Calculated properties

At the r2SCAN+U level, Cl4 F2 K2 V1 in C2/m, No. 12 shows a mh* along b of 4.2 m_0 and an effective mass of holes at 15° to the a-axis of 45 m_0.
According to r2SCAN, Ru2 S3 Se1 in P21, No. 4 has an E_f of -0.63 eV/atom.
According to r2SCAN, Ga5 Hf1 Pt1 in P4/mmm, No. 123 has a bare conduction-electron plasma energy Ep of 5.76 eV, a minimum Drude plasma frequency over polarization directions of 4.30 eV, a first (lowest) plasmon energy of 14.58 eV, a quasi-static Q_LSPR (−ε1/ε2) at 633 nm of 0.20, a solar absorptance of an opaque sample of 34 % and a VLT (10 nm film) of 21 %.
According to HSE06, KBa2Ta3O10 in P4/mmm has a theoretical bandgap of 3.48 eV. In the lab, KBa2Ta3O10 (phase not stated) shows a band gap of 3.5 eV (powder).
At the r2SCAN level, Ac4RhIr2 in C2/m shows an ε1 at 633 nm of 5.6 and an imaginary relative permittivity (2nk) at 633 nm of 16.
At the r2SCAN+rVV10 level, C16H4N2S2F6 in P-1, No. 2 shows an E above hull of 302 meV/atom, a cohesion energy of 5.45 eV/atom and a ρ of 1.94 g/cm³.
At the HSE06 level, Cr1 Mo2 O8 Tl1 in Pnma, No. 62 shows a theoretical smallest direct gap of 4.25 eV and a theoretical SOC-corrected band gap of 4.24 eV.
At the r2SCAN shifted to the HSE06 gap level, Ac1 Al1 Be1 O4 in I-4, No. 82 shows a refractive index for 589 nm light polarised normal to the c axis of 1.78 and a c-axis refractive index at 589 nm of 1.77.
At the HSE06 level, Li6MgCl8 Suzuki phase shows a theoretical smallest direct gap of 7.50 eV and a theoretical SOC-corrected band gap of 7.46 eV.
At the r2SCAN shifted to the HSE06 gap level, Na3 O8 Os1 Tl3 in C2/m, No. 12 shows a direct absorption edge (α = 10 μm⁻¹) of 1.29 eV, a coefficient of direct absorption for 589 nm light of 34 per μm and a η_max of an ideal 0.5 μm thick solar cell (direct transitions only) of 26.9 %.
According to r2SCAN, Ru1 Sc2 Y1 in Immm, No. 71 has an yttrium electric field gradient (Vzz) of -7.46 ×10²¹ V/m², a ηQ(Y) of 0.35, a scandium electric field gradient (Vzz) of 3.29 ×10²¹ V/m², a ηQ(Sc) of 0.10, a Sc quadrupolar coupling constant CQ (absolute value) of 17.5 MHz and a highest ν_NQR(Sc) of 3.74 MHz.
At the r2SCAN level, Cd1 Pt6 Sn1 in P4/mmm, No. 123 shows an ε1 at 633 nm of -7.7 and an imaginary relative permittivity (2nk) at 633 nm of 40.